Cu<sub>2</sub>Al<sub>3</sub> in No. 164, Fe incorporated on the Cu sublattice (Fe<sub>Cu</sub>), on 1 of 12 sublattice sites by LDA -> D(E) averaged from about 0.4 eV below to about 0.4 eV above E<sub>F</sub> 0.272 states/eV per atom
Hf<sub>2</sub>PtGa<sub>2</sub> in No. 12 by r²SCAN -> D(E) averaged from about 0.4 eV below to about 0.4 eV above E<sub>F</sub> 0.567 states/eV per atom